Sb4Se4TeS in #12
functional: r²SCAN+D3(BJ)
density: 5.815 g/cm³
mean distance to the nearest neighbour: 2.817 Å
lattice constant a: 19.65 Å
lattice constant b: 4.042 Å
lattice constant c: 6.974 Å
β of the conventional cell: 96.99 °

Ba2PdPH in #11, (010) surface, 4.4 Å film
functional: DFT-PBEsol
surface energy: 0.6 J/m2

ZrNi3Zn2 in #164, (10-10) surface, 7.2 Å film
functional: DFT-HSE06
calculated band gap: 0.0 eV

Ca2Ga2O5 in #46, Br atom occupying an O lattice site (6-fold site), 1 in 20
functional: DFT-r2SCAN
lattice constant a: 14.66 Å
lattice constant b: 6.106 Å
lattice constant c: 5.425 Å
change in volume per atom: 11.61 %

TiPd3Zn2 in P4/mmm, (110) surface, 8.1 Å film
functional: DFT-HSE06
net moment: 0.2 μB/atom

Sn4As3S in #65, neutral S antisite on the Sn site (next to 5 As and 1 S), 32-atom cell
functional: AM05
density of states within about 0.4 eV of the Fermi level: 0.404 states/eV per atom

InAlSe2 in #2, (110) surface, 14.1 Å film
functional: vdW-DF3-opt1
remark: doubtful: it includes the strain energy of another functional's geometry
surface energy: 0.5 J/m2

Pb5STe4 in #12, (110) surface, 8.5 Å film
functional: r²SCAN+rVV10+SOC
remark: doubtful: it includes the strain energy of another functional's geometry
surface energy: 0.4 J/m2

Fe4Pt4Pd2Mn5Ni in P2/m
functional: DFT-PBEsol
remark: not the ground state
net moment: 1.8 μB/atom

TaNb3Pd8 in #71
functional: DFT-r2SCAN
remark: doubtful: the cell and its end members may not have kept one structure
energy of mixing from TaPd2 and NbPd2 in the I4/mmm structure: 0.207 meV/atom

GeTiO4 in Pmmm
functional: DFT-r2SCAN
hole mass (harmonic mean over directions): 1.662 m_e

Ti4In9Hg in Pm, far pair
functional: DFT-r2SCAN
remark: doubtful: the average over energy may be far from the value at the Fermi level itself, and can even change the other way
density of states within about 0.4 eV of the Fermi level: 0.674 states/eV per atom